RPBE//r²SCAN+rVV10 gives the reaction O-H* + O-B(OEt)2* → (O)2B(OEt)* + EtOH (later ligand exchange; following O-H* + B(OEt)3 → O-B(OEt)2* + EtOH; the grafted B is bonded to one O of the surface) on OH-functionalized amorphous SiO$_{2}$ (4.1 groups/nm²) (lateral cell size 1.45 nm²) (remark: r2SCAN+rVV10 missed its lab check on barriers; one patch of a glass that a learned potential made) an activation energy of 0.96 eV, a reverse energy barrier from the product state before desorption of 0.29 eV and an effective barrier with desorption included (largest climb from any state to a later one along the reaction path) of 0.96 eV.
HSE06 ΔSCF on r²SCAN+rVV10 geometries gives a Ga atom (in C2H5Ga; bonded to C, and to 3 N of the surface) of reacted GaEt3 (split into C2H5Ga (on N) and 2 × C2H5 (on Si)) on bare (0001) face of beta-Si$_{3}$N$_{4}$ (surface coverage 0.67 nm⁻²) (remark: its lab check passed, but had no case like this; the surface is metastable, as it has a lower form; its calibration, in a metal, may not carry over; other products may be lower) a Ga 2p3/2 core-level binding energy (CLBE, from the surface's pre-adsorption vacuum level, aligned to one measured peak) of 1122.98 eV.
r2SCAN gives an O atom (bonded to 1 In and 3 Ga at 1.87 to 2.29 Å) in non-crystalline In–Ga–Zn oxide with [In]:[Ga]:[Zn] = 2:3:1 (pristine, quenched model 4) (remark: such values missed their lab check; a learned potential made the glass) a ¹⁷O quadrupolar coupling constant C_Q of 2.13 MHz and an electric-field-gradient (EFG) asymmetry η of 0.89.
HSE06 gives an O-site vacancy next to substitutional Al on the Si site in zircon (ZrSiO$_{4}$) (charge +2, spin 1/2, about C1 symmetry, nucleus: Zr with 8 O at 2.11 to 2.31 Å, 2.18 Å from the atom with the most spin) (remark: the isotropic part lacks core polarization) a ⁹¹Zr anisotropic hyperfine coupling constant b (A∥ = a + 2b) of -0.83 MHz.
HSE06 predicts that Pt on Si's site next to interstitial Li in diamond cubic Si in Fd-3m (charge -1, spin 1, about Cs symmetry, nucleus: Si with 1 Pt at 2.33 Å, 3 Si at 2.34 to 2.35 Å and 1 Li at 2.63 Å, 2.33 Å from the atom with the most spin) (remark: the ground state is unsure; sensitive to the k-mesh) has a net spin within the atom's Voronoi cell of 0.124 electrons, a PAW-sphere s spin population of the atom of 0.002 electrons, an atomic p spin population ρ$_{p}$ (PAW sphere) of 0.030 electrons and a N$_{d}$↑ − N$_{d}$↓ in the atom's PAW sphere of 0.008 electrons.
r²SCAN ΔSCF on r²SCAN+rVV10 geometries gives a surface Ti atom (bonded to 5 O, and to F of the adsorbate; 1.6 Å below the adsorbate-free surface's top heavy atom) beside intact adsorbed XeF2 on anatase TiO$_{2}$(001) hydroxylated to 4.7 terminal OH groups/nm² (surface coverage 0.78 nm⁻²) (remark: its lab check passed, but had no case like this; the real surface's full reconstruction is left out; its calibration, in a metal, may not carry over; at best metastable, as a reacted form is lower; less sure for a transition metal in a compound) a Ti 2p3/2 core-level binding energy (CLBE, from the surface's pre-adsorption vacuum level, aligned to one measured peak) of 463.42 eV.
r²SCAN+rVV10 gives a top Y atom (originally bonded to 3 O and 3 F) carrying 1 PMe3 on fluorinated bixbyite Y$_{2}$O$_{3}$(111), F areal density 3.1 × 10¹⁴ cm⁻² (A = 1.94 nm² per surface cell) (remark: a state may be metastable) an Y Bader charge of 2.22 e, a total Bader charge of the ligands of 0.09 e, an outward shift of the Y atom of 0.13 Å, a shortest Y–surface bond length of 2.21 Å and a number of remaining Y–surface bonds of 6.
r2SCAN gives an In atom (bonded to 5 O; 2.85 Å from the defect) at an O vacancy holding one H (charge -1; as H on metal; the missing O was bonded to 3 In and 1 Ga; nearest metals In at 2.2 Å, In at 2.6 Å, Ga at 2.7 Å, In at 2.8 Å and In at 3.3 Å) in non-crystalline In–Ga–Zn oxide with [In]:[Ga]:[Zn] = 5:1:6 (remark: not checked against measurements; a learned potential made the glass; it may ionize in a larger cell; metals trap two of the electrons, and in HSE06 such forms are almost never as stable as charge +1; without the cell's charged background, about 0.2 eV higher per unit of positive charge; with the core hole its sign may differ) an initial-state In 1s binding energy relative to the average for indium in the defect-free film of 0.26 eV and an In 1s BE shift (initial state only, same atom, defective minus pristine) of 0.48 eV.
r2SCAN predicts that substitutional Nb on the Zr site in monoclinic ZrO$_{2}$ (spin state with total moment 1 μB for defect charge 0 and 2 μB for defect charge -1) (remark: this method missed its lab check) has an ε(0/-) − E$_{v}$ of 3.71 eV and an E$_{c}$ − ε(0/-) of 0.44 eV.
DD-PBE0 on HSE06 geometries gives substitutional Ti on the Hf site next to substitutional F on the O site in ferroelectric orthorhombic HfO$_{2}$ (charge -1, spin 1, on the O site with 3 Hf at a mean 2.10 Å, about C1 symmetry, nucleus: F with 1 Ti at 2.20 Å, 2 Hf at 2.20 to 2.23 Å and 1 O at 2.45 Å, part of the defect, 2.2 Å from the atom with the most spin) (remark: the electron may be partly the host's own) a ¹⁹F isotropic hyperfine interaction A$_{iso}$ of -3.26 MHz, a ¹⁹F dipolar hyperfine coupling T (A∥ = A$_{iso}$ + 2T) of -3.24 MHz and a net spin within the atom's Voronoi cell of 0.035 electrons.
r²SCAN with HSE06 band edges predicts that substitutional H on the P site in tetragonal InAlP$_{2}$ in P-4m2, #115 (under the most favourable growth conditions for the dopant, Δμ_H = -0.71 eV and Δμ_P = -0.76 eV relative to the elemental phases) (remark: not checked against measurements) has a defect formation energy ΔH$_{D}$,q (q = +2, E$_{F}$ = E$_{V}$) of 1.46 eV, a defect formation energy ΔH$_{D}$,q (q = +1, E$_{F}$ = E$_{V}$) of 2.29 eV, a defect formation energy ΔH$_{D}$,q (q = 0, E$_{F}$ = E$_{V}$) of 2.93 eV, a defect formation energy ΔH$_{D}$,q (q = -1, E$_{F}$ = E$_{V}$) of 4.62 eV, a defect formation energy ΔH$_{D}$,q (q = -2, E$_{F}$ = E$_{V}$) of 6.66 eV and a midgap formation energy of 2.93 eV.
PBEsol ΔSCF on r²SCAN+rVV10 geometries predicts that a C atom (bonded to 3 H and N; one of 2 alike) of intact adsorbed HNMe2 on bare a-Al$_{2}$O$_{3}$ (surface coverage 0.90 nm⁻²) (remark: one small patch, and a learned potential made the glass) has a C 1s core-level binding energy (CLBE, from the surface's pre-adsorption vacuum level, aligned to one measured peak) of 292.20 eV.